At the HSE06-D3(BJ)//r2SCAN+rVV10 level, the reaction Mg-O-H* + LaCp3 → Mg-O-La(C5H5)2* + CpH (next cycle's ligand exchange; following O-H* + MgCp2 → O-Mg(C5H5)* + CpH and then O-Mg(C5H5)* + H2O → O-Mg(OH)* + CpH; the grafted Mg is bonded to two O and one OH of the surface) on low-cristobalite SiO2(101) carrying 4.9 single (Q³) SiOH groups per 100 Å² (1.63 nm² cell) (remark: the reference surface relaxed to a lower form; the starting fragment isn't quite the equation's) shows an E_LUMO of the reacted slab vs. vacuum (any gas-phase product removed) of -1.34 eV.

At the PBEsol level, a single Co adatom on two layers of pseudomorphic Ru on Cu(111) (remark: the adatom is partly embedded, or the surface buckles under it; probably depends on the cell's size; the added element's arrangement is assumed) shows an energy change on swapping places with a surface atom of 0.276 eV.